Computed values

formula; symmetry; system; functional; remark; result
CdGeMgO6Sn; R3, #146; +3% biaxial strain in the (0001) plane, other dimensions held; r2SCAN; doubtful; strain energy E_s 26.66 meV atom⁻¹
GeSe6Sn2; C2/m, #12; -1.2% biaxial strain in the (001) plane; CHGNet 0.3.0+D3(BJ) (machine-learned potential); -; "strain energy E_s 0.630 meV atom⁻¹; average of the two in-plane principal stresses (tension taken as positive) -0.404 GPa"
MoO6W; Cmcm, #63; -4.5% biaxial strain in the (001) plane; PBEsol; doubtful; "strain energy E_s 73.27 meV atom⁻¹; average of the two in-plane principal stresses (tension taken as positive) -20.71 GPa"
MgZnSe2; P3m1; +0.8% biaxial strain in the (0001) plane; PBEsol; -; "strain energy E_s 0.842 meV atom⁻¹; average of the two in-plane principal stresses (tension taken as positive) 0.762 GPa"
Mg2STe; P3m1, #156; +1% biaxial strain in the (11-20) plane; MACE-MPA-0+D3(BJ) (machine-learned potential); -; "strain energy E_s 0.981 meV atom⁻¹; average of the two in-plane principal stresses (tension taken as positive) 0.582 GPa"
willemite-II N4Si3; -; -3% biaxial strain in the (111) plane; BLYP; -; "strain energy E_s 33.27 meV atom⁻¹; average of the two in-plane principal stresses (tension taken as positive) -18.33 GPa"
SiGe; I-4m2; -0.8% biaxial strain in the (001) plane; GFN1-xTB (tight binding); -; "strain energy E_s 1.142 meV atom⁻¹; average of the two in-plane principal stresses (tension taken as positive) -0.997 GPa"
CoNiSi4; P4/mmm, #123; +2% biaxial strain in the (001) plane, other dimensions held; GFN1-xTB (tight binding); -; "strain energy E_s 9.389 meV atom⁻¹; average of the two in-plane principal stresses (tension taken as positive) 4.736 GPa"